First-principles data

## elementary step SiH3Cl* → SiH3* + Cl* on NiSi(111) (Ni/Si termination, CO precoverage 8.6 nm⁻²), 1.16 nm² cell
optB88-vdW//rev-vdW-DF2 results
remark: the same calculation in rev-vdW-DF2 missed its lab check on clean surfaces' barriers; the surface itself rearranges; the layer rearranges into a higher form than its reference, and a lower one may exist; the barrier may be too high, as the path starts above the reactants' lowest state
reverse activation barrier from the separately adsorbed products: 2.40 eV

## the reaction WCl* → W* + Cl* on Si-terminated tetragonal WSi2(112) precovered with 12.1 Si per nm², 1.24 nm² cell
r2SCAN+rVV10//rev-vdW-DF2 results
remark: the same calculation in rev-vdW-DF2 missed its lab check on clean surfaces' barriers; the surface itself rearranges; the layer rearranges into a higher form than its reference, and a lower one may exist
reverse activation barrier from the separately adsorbed products: 0.80 eV

## Si3H8* → SiH3SiH2* + SiH3* on the (100) face of CoSi, Co/Si-terminated, with 3.4 CO nm⁻² preadsorbed, 1.17 nm² cell
rev-vdW-DF2 results
remark: this method missed its lab check on clean surfaces' barriers; the barrier may be too low, as DFT didn't follow the whole path
reverse activation barrier from the separately adsorbed products: 2.16 eV
TS energy vs. gas-phase reactant: -1.85 eV
difference in gas-referenced transition-state energy between the covered and clean surfaces (covered − clean): 1.22 eV